Simulation summary

formula; method; remark; specific grain boundary energy [J/m2]; BFV (boundary free volume per unit area) [angstrom]
the Σ37 (743)[-111] symmetric tilt grain boundary in diamond-cubic Si; r2SCAN meta-GGA; "not checked against measurements; may depend on the cell's size"; 0.888; 0.11